Sn diffusion along the Si-terminated 3C-SiC(111)/Rh(111) coincidence interface, matched at 4:3 surface cells, rotated by 30°, SiC strained by 0.7% and 0.7%
functional: PBEsol
remark: the same calculation in r2SCAN missed its lab check; an idealized interface
Em of the Sn–vacancy complex on Rh sites, ∥ [-101]: 1.93 eV
Em of the Sn–vacancy complex on Rh sites, ∥ [1-21]: 1.93 eV